First-principles data

compound, symmetry, case, method, specific surface energy [J/m2]
HgVO3, No. 2, (0 1 1) surface, r2SCAN meta-GGA, 0.25